Calculated properties

polar orthorhombic (Pca21) HfO2 with Sr on 3.12% of the cation sites and compensating vacancies on 1.56% of the O sites ((111) film at +3% biaxial strain, one quasi-random Hf31SrO63 cell, uniform polarization reversal with oxygen crossing the cation planes, through Pbcm) was studied in PBEsol (remark: not checked against measurements), where its switching barrier Eb equals 169.1 meV per formula unit, its reaction energy of polarization switching, E_final − E_initial, without dopant rearrangement equals -3.6 meV per formula unit and its Ps = ΔP/2 along the c axis equals 74.5 μC/cm². Within ωB97X-D3(BJ), gaseous CH2NHMe⁻ (singlet, anion of: methylaminomethyl radical) (remark: more diffuse functions might bind the anion more; the ion is at best metastable) is found to have a zero-point energy EZP of 2.089 eV. gaseous Ta(SH)⁺ (quartet, cation of: (sulfanyl)tantalum) was studied in ωB97M-V//ωB97X-D3(BJ) (remark: the doublet is spin-contaminated, so the true gap may differ much), where its electronic energy of the doublet relative to the quartet equals 0.19 eV. the gas-phase reaction SiH3(NEtMe) → SiH2(NEtMe) + H was studied in ωB97M(2)//PBE0-D3(BJ), where its reaction enthalpy for bond cleavage at 298 K equals 374.1 kJ/mol. A surface O atom (bonded to H and Si, and to Al of the adsorbate; donating an H bond to O; 0.1 Å below the adsorbate-free surface's top heavy atom) beside intact adsorbed AlMe2Cl on am-SiO2 with a surface OH concentration of 4.1 per nm² (areal coverage of 0.69 per square nanometer) was studied in r2SCAN ΔSCF on r2SCAN+rVV10 geometries (remark: its lab check passed, but had no case like this; one small patch, and a learned potential made the glass; the surface is metastable, as it has a lower form), where its O 1s XPS binding energy referred to the vacuum level of the surface before adsorption and calibrated to a single measured peak equals 538.98 eV, its O 1s core-level shift with respect to the substrate line equals 0.77 eV, its initial-state component of the O 1s binding energy shift with respect to the substrate line equals 0.60 eV and its final-state contribution to the O 1s core-level shift relative to the substrate peak equals 0.17 eV. the reaction Ta(HN(CH3)2)(N(CH3)2)3(NH2)* → Ta(N(CH3)2)3(NH2)* + HN(CH3)2* on N-terminated ε-TaN(10-11) was studied in harmonic transition-state theory on rev-vdW-DF2 (remark: this method missed its lab check on barriers; only an estimate, as no saddle converged; a reactant or product has no intact minimum), where its log10 of the reverse rate constant in s⁻¹ at 300 °C, per site at unit coverages equals -11.0. gaseous SiMe(NH2)2⁺ (singlet, cation of: diamido(methyl)silicon) was studied in ωB97X-D3(BJ), where its zero-point energy EZP equals 2.484 eV. pristine monolayer hexagonal BN (h-BN), free-standing, with a single gallium atom on it (at the highest point of the minimum-energy path through the sheet) was studied in r2SCAN+rVV10, where its perpendicular distance from the mid-plane of the sheet equals 0.90 Å, its QB(Ga) equals 1.09 e, its Hirshfeld-partitioned spin magnetization on Ga equals 0.16 μ_B, its net spin magnetization equals 1 μ_B, its shortest Ga-N distance equals 1.91 Å and its shortest Ga-B distance equals 1.99 Å. O_N in free-standing monolayer h-BN was studied in dielectric-dependent range-separated hybrid r2SCAN (remark: the electrons may not be bound; the conduction band edge is a weakly bound state; such values missed their lab check), where its transition level ε(-/0) measured down from the CBM equals -0.45 eV. SiCl4 adsorption complex on hydroxylated α-Al2O3(1-102) (4.1 terminal OH/nm², 4.1 bridging OH/nm²) (associative (non-dissociative) adsorption at 0.82 nm⁻²) was studied in ωB97M-V//r2SCAN+rVV10 (remark: not checked against measurements; at best metastable, as a reacted form is lower in r2SCAN+rVV10), where its energy of adsorption, negative when adsorption is favorable equals -1.28 eV. Within ωB97X-D3(BJ), the reactant complex of the gas-phase addition RuOF4 + CH3OH → Ru(CH3O)(OH)F4 (singlet) is found to have an entropy relative to the separated reactants at 298 K and 1 bar of -153.8 J/(mol K) and a total Hirshfeld charge of the reactant 1 fragment of -0.24 e. Within ωB97M-V//ωB97X-D3(BJ), the gas-phase dissociation Zn(tBu)2⁺ → Zn(tBu)⁺ + tBu (remark: not checked against measurements) is found to have a ΔE_diss(0 K) of 1.64 eV. the Mo + La system (two neutral atoms in free space) (lowest electronic state found, relative to the separated-atom limit) was studied in scalar-relativistic CCSD(T) (remark: not checked against measurements; less sure, as one determinant describes the pair poorly), where its E_int at R = 0.9 Å equals 410.1 eV and its E_int at R = 2.2 Å equals -2.229 eV. the H + Rh system (two neutral atoms in free space) (lowest state identified, spin-unrestricted SCF) was studied in scalar-relativistic r2SCAN, where its ⟨S**2⟩ at r = 0.25 Å equals 0.00, its ⟨S**2⟩ at r = 0.3 Å equals 2.00, its ⟨S**2⟩ at r = 0.35 Å equals 2.00, its ⟨S**2⟩ at r = 0.4 Å equals 2.00, its ⟨S**2⟩ at r = 0.45 Å equals 2.00 and its ⟨S**2⟩ at r = 0.5 Å equals 2.00. Within r2SCAN+rVV10, La in place of Hf at the 180° domain wall on (100) in polar orthorhombic (Pca21) HfO2 (with the tetragonal pattern kept and the polar layers in register, charge -1, defect at (0, 0, 0) of the non-polar parent's cell, one defect per 51 Å² of wall) (remark: not checked against measurements; the wall slides freely from some places; the fixed cell favours places midway through a step; uncorrected for its images' field, which can attract the wall) is found to have a trapping energy of the defect at the domain wall, positive if attractive of 0.183 eV. C_i in 4H-silicon carbide (P6_3mc, hexagonal) (net magnetization 0 μB (q = +2), 1 μB (q = +1)) was studied in HISS (remark: such values missed their lab check), where its emission FWHM at 0 K for electron capture in charge state +2 equals 0.45 eV. Within optB88-vdW//rev-vdW-DF2, CHCH2CCCH* on Rh(211) (remark: the same calculation in rev-vdW-DF2 missed its lab check) is found to have a ΔEf [CH4(g)/H2(g) reference] of 4.89 eV. A freestanding 1.43 nm thick membrane with (100) surface orientation, made of copper (Fm-3m, cubic) (8 monolayers) was studied in r2SCAN (remark: this method missed its lab check on elements' work functions), where its work function equals 4.53 eV. RhF3 adsorbed on Al/Rh-terminated RhAl(110) was studied in rev-vdW-DF2 (remark: some starts fell apart, so it may be short-lived), where its ΔZPE of adsorption equals 0.04 eV, its adsorbate net charge from Bader charge analysis equals -1.38 e, its Δφ on adsorption at 1.01 nm² per adsorbate equals 1.13 eV and its upper end of the adsorbate's harmonic vibrational spectrum equals 585 cm-1. Within rev-vdW-DF2, hydrogen transfer from adsorbed CH3C(CH3)N to the Si-terminated (10-11) surface of hexagonal MoSi2 to form adsorbed CH3C(CH2)N (remark: this method missed its lab check) is found to have an activation barrier relative to the adsorbed reactant of 1.20 eV. the binding of F⁻ to [YF3(H2O)4] in water to give [YF4(H2O)3]⁻ and H2O was studied in PBE0-D3(BJ)/SMD//B3LYP-D4 with no outer waters (remark: the same calculation in ωB97M-V/SMD missed its lab check; the method's mean absolute error on like measurements is 8.8 log units), where its common logarithm of the equilibrium binding constant at 25 °C equals 11.3. Within HSE06 on r2SCAN geometries, an In atom (bonded to 6 O; 2.59 Å from the defect) at an O vacancy (charge +2; the missing O was bonded to 2 In, 1 Ga and 1 Zn; nearest metals Zn at 2.2 Å, In at 2.5 Å, In at 2.6 Å, Ga at 3.0 Å and Ga at 3.3 Å) in amorphous InGaZnO4 of low density (5.53 g/cm³) (remark: such values missed their lab check, which had only other elements; a learned potential made the glass; includes a lasting rearrangement of the glass) is found to have a ¹¹⁵In C_Q of -268 MHz. Ni2HfSb (P6_3/mmc, hexagonal) (r2SCAN-relaxed structure) was studied in LAK + Boltzmann transport with a constant mean free path (remark: the same calculation in r2SCAN missed its lab check; so anisotropic that a polycrystal's value can lie far from the mean), where its normal Hall coefficient at 295 K (low field along a, negative for n-type conduction) equals 2.91 ×10⁻¹⁰ m³/C, its low-field ordinary Hall coeff. (295 K, B ∥ c, n-type negative) equals 5.00 ×10⁻¹⁰ m³/C and its ordinary RH at 295 K (low-field limit, directional average, negative if electron-like) equals 3.61 ×10⁻¹⁰ m³/C. bulk SiGe (F-43m) in which C substitutes for 6.25% of the Si (N_C = 1.5×10²¹ cm⁻³) (ordered alloy supercell, periodic charge-neutral doping, pristine r2SCAN lattice constants, SOC not included) was studied in TASK on r2SCAN geometries (remark: not checked against measurements), where its host-core-aligned shift of the valence band maximum (VBM) with doping equals -0.012 eV, its VBM spectral weight equals 95 %, its C character of the VBM equals 3.0 %, its shift of the conduction band minimum on doping, referenced to the host atomic cores equals -0.004 eV, its spectral weight retained by the conduction band edge equals 93 % and its atom-projected weight of C at the conduction band edge EC equals 4.5 %. Within r2SCAN ΔSCF on HSE06 geometries, an O atom (bonded to 2 Si at 1.60 to 1.66 Å with an angle of 158°; 3.2 Å from the defect's centre; 0.7 Å into the amorphous SiO2 from the interface) at a Si dangling bond (backed by three Si, a centre of the Pb family) (charge -1; 0.4 Å into the Si from the interface) in a stack of nitrided SiO2 on Si(110) (remark: atoms' shifts narrowly missed their lab check; one small model of the interface) is found to have a ΔBE (O 1s, same atom, with defect minus without) of -0.57 eV. Within r2SCAN+rVV10, oxygen-deficient Al-doped rutile TiO2 (2 Ti-site Al and 1 O vacancy in 12 f.u.) (1 SQS cell, stress = 0) (remark: not checked against measurements) is found to have an energy relative to 0.833 rutile TiO2 + 0.083 corundum Al2O3 of 163.7 meV per formula unit. Within a collision-limit estimate on r2SCAN-D4//PBE0-D3(BJ), the gas-phase reaction [MnCl2]2 → 2 MnCl2 (remark: not checked against measurements; a ground state's spin is unsure) is found to have a log10 of the upper limit to the high-pressure-limit rate constant (s⁻¹) at 200 °C of 2.5, a log10 of the upper limit to the high-pressure-limit rate constant (s⁻¹) at 300 °C of 5.2 and a log10 of the upper limit to the high-pressure-limit rate constant (s⁻¹) at 400 °C of 7.1. Within LC-ωPBE + transition-state theory with a kT/h prefactor, a dangling bond on a Ga atom back-bonded to two As and one O, near the interface between Al2O3 and In0.5Ga0.5As(001) terminated by cations (0.5 Å into the In0.5Ga0.5As from interface 2, the lower cation-terminated (001) face of In0.5Ga0.5As against Al2O3, total charge 0, reaction: Ga• + H2 → Ga-H + H) (remark: one path at one site in one model; the released atom ends up bonded, not free; not checked against measurements) is found to have a log10(k_rev/s⁻¹) with zero-point energy correction at 125 °C of 9.8 and a log10(k_rev/s⁻¹) with zero-point energy correction at 400 °C of 11.3. Within transition-state theory on HSE06-D3(BJ)//r2SCAN+rVV10, the reaction [CH3O3S]* + Hf(NMe2)4 → NMe2* + [CH3O3S]Hf(NMe2)3 (Hf(NMe2)4 = tetrakis(dimethylamido)hafnium) at a full inhibitor layer of methanesulfonic acid (bound by MeSO3H + NH2* → CH3SO3* + NH3; 3.4 per nm²) on amorphous Si3N4 with 4.3 NH2 and 4.3 NH per nm² (1.16 nm² cell, gas at 10 Pa) (remark: not checked against measurements; a higher saddle may lie on the way; an unconfirmed saddle; its edge-sharing tetrahedra may be unusually reactive; one patch of a glass that a learned potential made; the slab has a lower form; with estimated vibrations) is found to have a log10 of the forward rate constant from the adsorbed state (s⁻¹) at 250 °C of -24.1. Within HSE06-D3(BJ)//r2SCAN+rVV10, the reaction MoCl5 → MoCl4* + Cl* at a full inhibitor layer of bis(dimethylamino)dimethylsilane (bound by SiMe2(NMe2)2 + 2 H* → SiC4H13N* + C2H7N; 2.0 per nm²), less one molecule per cell, on a-WO3 surface (4.1 OH nm⁻²) representing the native oxide of tungsten (1.46 nm² of surface per supercell) (remark: not checked against measurements; one patch of a glass that a learned potential made) is found to have a ΔE, separated reactants → adsorbed products of -1.46 eV. An N atom (in C4H12NSi; bonded to 2 C and Si, and to Al of the surface) of reacted SiMe2(NMe2)2 (split into C4H12NSi (on Al and N) and C2H6N (on Al)) on bare AlN(10-10) (coverage 1.08 per nm²) was studied in r2SCAN ΔSCF on r2SCAN+rVV10 geometries (remark: not checked against measurements; other products may be lower), where its N 1s BE shift referenced to N attached to 2 C and one Si in BDMADMS vapor equals 0.94 eV, its initial-state term of the nitrogen 1s core-level shift (CLS), taking nitrogen bonded to 2 C and Si in an isolated (CH₃)₂Si[N(CH₃)₂]₂ molecule as zero equals 2.30 eV and its final-state (FS) component of the N 1s core-electron binding energy shift from N coordinated by 2 C and one Si in gas-phase bis(dimethylamino)dimethylsilane (BDMADMS) equals -1.36 eV. Within r2SCAN+rVV10, a C atom (bonded to 3 H and Pt; one of 2 alike) of gaseous (1,5-cyclooctadiene)dimethylplatinum (PtMe2(cod)) (isolated molecule) is found to have a C-H bond distance of 1.09 Å and a C-Pt bond distance of 2.06 Å.